Crystal	Space group	Case	Theory	Remark	Result	lab value
isolated system of one neutral aluminum atom and one neutral barium atom	-	lowest-energy state found, classical scattering from the repulsive branch, Ba incident on Al at rest, as a function of laboratory energy	scalar-relativistic r²SCAN	not checked against measurements	nuclear stopping cross-section Sn(E) at E = 609 eV 768 eV Å²; nuclear stopping cross-section Sn(E) at E = 1827 eV 1270 eV Å²; nuclear stopping cross-section Sn(E) at E = 6090 eV 2070 eV Å²; nuclear stopping cross-section Sn(E) at E = 18269 eV 2930 eV Å²	-
Si-F bond breaking in Si(OH)3-F (etchant: NH3, solvent: water)	-	1 M etchant, 3 more waters treated explicitly, associative channel	ωB97M-V/SMD//B3LYP-D4	this method missed its lab check	ΔG(separated reactants → reactant complex) at 25 °C 16.4 kJ/mol; ΔG of TS1 for Si-N bond formation at 25 °C with respect to the separate reactants 35.6 kJ/mol; Gibbs energy of the addition intermediate at 25 °C measured from the isolated reactants 18.5 kJ/mol; Gibbs energy of the Si–F cleavage transition state (TS2) at 25 °C measured from the reactants at infinite separation 71.4 kJ/mol; Gibbs free energy change from the separated reactants to the product complex at 25 °C 67.6 kJ/mol	-
BN	F-43m	Si on B's site, charge +1	HSE06 hybrid DFT	-	Si self-force constant (same in all directions) 49.5 eV/Å²	-
copper	No. 225	complex of an interstitial B atom and a substitutional S_Cu defect, supercell, N_sites = 108	r2SCAN meta-GGA	not checked against measurements; the lone B has another site of nearly the same energy; only an order of magnitude, with no vibrational entropy	log₁₀ Keq for the pairing reaction X + Y ⇌ XY at 100 °C (dilute limit, concentrations normalized per host atom) 7.7; log₁₀ Keq for the pairing reaction X + Y ⇌ XY at 400 °C (dilute limit, concentrations normalized per host atom) 4.6	-
zinc-blende Si0.5Ge0.5	No. 216	vacancy–hydrogen defect pair (V_Si–H_i), an ordered alloy, charge 0, spin 1/2, about Cs symmetry, nucleus: Si with 4 Ge at 2.40 to 2.41 Å, 2.4 Å from the atom with the most spin, mean of 2 alike	HSE06 hybrid DFT	the isotropic part lacks core polarization	smallest-magnitude principal value of the ²⁹Si hyperfine tensor -1.74 MHz; ²⁹Si A-tensor principal component of second-largest magnitude -4.00 MHz; ²⁹Si principal hyperfine coupling constant of largest magnitude -15.0 MHz	-
bare W(110)	-	tricarbonyl(cycloheptatriene)molybdenum adsorbed on a full inhibitor layer of aniline (bound by aniline → C6H6N* + ½ H2; 2.0 per nm²), 1.48 nm² cell, gas at 10 Pa	transition-state theory on rev-vdW-DF2//r²SCAN+rVV10	not checked against measurements; with estimated vibrations	log10 of the equilibrium site occupancy (fraction of sites) by the intact molecule at 250 °C, neglecting reactions -6.7	-
anatase TiO2 co-doped with 2 Ga and 1 W on Ti sites per 8 formula units	-	minimum-energy configuration among those examined, no residual stress, sp. gr. Cm	DFT (PBEsol)	not checked against measurements	softest optical mode frequency at Γ (24 atoms per cell, LO-TO splitting not included) 59 cm⁻¹; ω_max(Γ) (optical modes, 24-atom cell, no LO-TO splitting) 875 cm⁻¹	-
amorphous form of InGaZnO4	-	O atom (bonded to 1 In, 1 Ga and 1 Zn; to 1 In, 1 Ga and 2 Zn without the defect; 2.77 Å from the defect) at interstitial H (charge +1; as a hydroxyl; nearest metals Zn at 2.3 Å, Zn at 2.6 Å, Zn at 2.6 Å, Zn at 2.7 Å and Ga at 2.8 Å)	LAK on r²SCAN geometries	such values missed their lab check; a learned potential made the glass	¹⁷O QCC (C_Q) 3.81 MHz	-
gas-phase reaction Sc(Me-amd)3 → ScH(Me-amd)2 + CH3NC(CH3)NCH2	-	Me-amd: N,N'-dimethylacetamidinate	rev-vdW-DF2//PBE0-D3(BJ)	not checked against measurements	heat of reaction, ΔH, at 298 K 301.8 kJ/mol	-
ScAu2	No. 139	-	RPBE	-	cell parameter a 3.604 Å; unit-cell parameter c 8.900 Å	a = 3.508, c = 8.725 Å (MoSi2 type)
amorphous HfO2 with 6.7×10¹⁴ OH/cm²	-	full inhibitor layer of acetylacetone (enol) (bound by Hacac + OH* → C5H7O2* + H2O), 1.19 nm² slab cell, inhibitor loading 3.3 molecules/nm²	r²SCAN+rVV10	one patch of a glass that a learned potential made	vacuum-aligned highest occupied level of the slab -4.26 eV; slab CBM vs. vacuum -1.74 eV	-
hafnium-doped wurtzite GaN (18.8% of the cation sites) with 6.25% compensating cation vacancies	-	cell and ions relaxed to zero stress, one Ga36Hf9N48 SQS cell, single ferroelectric domain	DFT (PBEsol)	the same calculation in r2SCAN+rVV10 missed its lab check; functionals disagree widely	piezoelectric strain constant d33 9.0 pm/V; film piezoelectric modulus d33,f under substrate clamping, along c 5.53 pm/V	-
wurtzite-structure AlN containing 12.5 at.% calcium and 12.5 at.% zirconium relative to total cations	-	no applied stress, one SQS realization with cell contents Al36Ca6Zr6N48	DFT (PBEsol)	the same calculation in HSE06 missed its lab check	calculated VBM–CBM gap (counting any defect levels) 1.5 eV	-
amorphous SiO2 with 2.1 OSiMe3 and 2.1 OH per nm²	-	recoil ejection of H from the surface, outward normal impulse on an outermost hydrogen atom bound to 1 surface carbon atom, recoil energy 4.964 eV, one trajectory in a 1.45 nm² simulation cell at 0 K	r²SCAN molecular dynamics	a learned potential made the glass	restoring force on H at 1.86 fs 4.42 eV/Å; restoring force on H at 4.44 fs 3.51 eV/Å; restoring force on H at 8.74 fs 1.09 eV/Å; restoring force on H at 20 fs 0.15 eV/Å; restoring force on H at 42.08 fs 0.01 eV/Å	-
silicon	No. 227	ordered Ge-for-Si substitution (1 per 16 Si sites), neutral Si15Ge supercell, space group F-43m, uniaxial tension along [111], all other stress components relaxed	r2SCAN meta-GGA	-	transverse strain along [1-10] at 1% tensile strain -0.2 %; transverse strain along [1-10] at 2.5% tensile strain -0.4 %; transverse strain along [1-10] at 5% tensile strain -0.7 %; transverse strain along [1-10] at 7.5% tensile strain -1.0 %; transverse strain along [1-10] at 10% tensile strain -1.2 %; transverse strain along [1-10] at 12.5% tensile strain -1.4 %	-
absorbed moisture (a single H2O, molecular or as two -OH groups) in amorphous indium-gallium-zinc oxide with a metal atom ratio of 3:1:1	-	at a site beside a void where it rests at charge 0 as two hydroxyls, with O bonded to Zn at 2.04 Å, Zn at 2.08 Å, Zn at 2.12 Å, and O bonded to Ga at 2.10 Å, In at 2.12 Å, Zn at 2.12 Å, Fermi level at the conduction band minimum, against water vapour	HISS	a learned potential made the glass; not checked against measurements, and a related check on crystals missed; without dispersion; one site in one model	energy required to form the defect in charge state 0 -0.95 eV	-